With the relaxation of a second structure type (r2SCAN+rVV10), we obtain for B1 LiBr a DFT bandgap difference (zinc blende minus original structure) of -0.31 eV and a volume difference of the zinc-blende polymorph relative to the original structure of 21.6 %.